First-principles data

PBE run on L12 FeNi3 finished: density of states within about 0.2 eV of the Fermi level = 0.766 states/eV per atom, mean Fermi velocity = 3.165 10⁵ m/s, spin polarisation near the Fermi level = -60.83 %, largest spin moment on one atom = 2.899 μB [expt.: ordered moment 2.97 μB (Cu3Au type (L1_2), for Fe, 298 K, neutron diffraction and magnetization)]
PBEsol run on antimony(III) telluride, 2D sheet, under an in-plane biaxial strain of +6% finished: energy relative to the unstrained cell = 47.49 meV/atom, mean in-plane stress, positive in tension = 3.775 N/m
GFN1-xTB (tight binding) run on tungsten disulphide (space group P63/mmc), +2% biaxial strain parallel to (0001) finished: lowest optical phonon at the zone centre (negative if imaginary) = 22.30 cm⁻¹
PBE run on GaInAlN3 (space group P3m1) finished: calculated band gap = 1.27 eV
PBEsol run on PbCdBr4, 2D sheet, under an in-plane biaxial strain of +0.5% finished: mean electron effective mass = 0.54 electron masses
PBEsol run on YInN2 (space group Cm), +2.4% biaxial strain in the (010) plane finished: longest distance from Y to its first shell of neighbours = 2.508 Å, strain normal to the (010) plane = -1.325 %
GLLB-SC run on Mo4SSe5Te2 (space group P3m1), -0.8% biaxial strain parallel to (0001) finished: calculated band gap = 0.59 eV
rigid-ion Morse (force field) run on ordered Mg0.4Zn0.6O (space group R3m), +2.4% biaxial strain parallel to (0001) finished: volume = 12.2 Å³ per atom
PBEsol run on Si2GeO6 (space group C222) finished: longest distance from Si to its first shell of neighbours = 1.621 Å
PET-MAD-S 1.6 (machine-learned potential) run on Cd3SSe2 (space group Immm) finished: bulk modulus = 69 GPa
PBE+D3(BJ) run on Hf3ZrSe3STe4 (space group Cm) finished: shortest distance from S to its first shell of neighbours = 2.515 Å, longest distance from S to its first shell of neighbours = 2.552 Å
PBE run on Ca2Fe2Ge (space group C2) finished: net magnetic moment = 0.00 μB per atom
PBEsol+D3(BJ) run on ZnInAlO4 (space group Imma), uniaxial strain ∥ [010]: -4.5%, transverse dimensions constant finished: mean electron effective mass = 0.27 electron masses
PBEsol run on TiVCN (space group P4/mmm), +3% [001] uniaxial strain finished: mean transverse strain = -0.471 %
PBEsol run on Pb2ZrTiO6 (space group Imm2) (remark: doubtful: the cell's symmetry or starting geometry may have kept it from a lower structure) finished: calculated smallest direct gap = 2.759 eV
r²SCAN run on In2GaP3 (space group Imm2) finished: lattice constant a = 4.058 Å, lattice constant b = 12.20 Å, lattice constant c = 5.767 Å, density = 4.565 g/cm³, mean distance to the nearest neighbour = 2.428 Å, shortest distance from Ga to its first shell of neighbours = 2.361 Å
PBE run on aluminium arsenate (space group P3121) finished: calculated band gap = 3.95 eV
PBE run on silicon carbide (space group Imm2), -4.5% biaxial strain parallel to (001) finished: energy relative to the unstrained cell = 55.56 meV/atom, mean in-plane stress, positive in tension = -18.17 GPa
HSE06@PBE run on Mg5CdO6 (space group C2/m), (001) in-plane biaxial strain of +1.5%, no out-of-plane cell relaxation finished: calculated smallest direct gap = 4.342 eV
WC run on AgAlAs2P2 (space group C2), P = 1.5 GPa finished: calculated smallest direct gap = 1.141 eV
PBE run on HfCrC (space group Pnma) finished: volume = 13.4 Å³ per atom
PBEsol run on Al2NP (space group R3m), -2% [1-100] uniaxial strain finished: lattice constant a = 3.403 Å, lattice constant c = 17.47 Å, density = 2.774 g/cm³, mean distance to the nearest neighbour = 2.018 Å, shortest distance from P to its first shell of neighbours = 2.246 Å, longest distance from P to its first shell of neighbours = 2.342 Å
PW91 run on Lu2PdGa8 (space group P4/mmm) finished: volume = 18.5 Å³ per atom
r²SCAN+rVV10 run on HfZrSe2Te2 (space group Pm), -1.6% uniaxial strain along [001] finished: density of states within about 0.2 eV of the Fermi level = 0.168 states/eV per atom